DFT results

According to DFT-PBEsol, HgSrO2 (R-3m) has a mean electron effective mass of 0.57 m_e.

According to DFT-PBEsol, CaBi2O4 (Fdd2) has a mean electron effective mass of 0.45 m_e.

At the DFT (r2SCAN) level, Mn2Ta2O7 (C2/m) (remark: not the ground state) shows a mean electron effective mass of 1.67 m_e.

According to TM, GaAl3AsPSb2 (Cm) (remark: doubtful) has a mean electron effective mass of 0.31 m_e.

At the optB88-vdW level, GaAlB2P4 (Cm) shows a mean electron effective mass of 0.38 m_e.

At the DFT (r2SCAN) level, Rb2SnBrCl5 (I4mm) shows a mean electron effective mass of 0.49 m_e.

According to DFT-PBEsol, MgCu2SiS4 (Pmn2_1) has a mean electron effective mass of 0.23 m_e.

At the DFT (LDA) level, BaCaWO3F4 (Cc) (remark: doubtful) shows a mean electron effective mass of 2.10 m_e.